formula & space group & theory & remark & mixing energy relative to WInO4 and WAlO4 in the P-3m1 structure [meV per atom] \\
\hline
ordered WAl0.5In0.5O4 & P-3m1 & LDA & doubtful: it includes the strain energy of another functional's geometry & 211.5 \\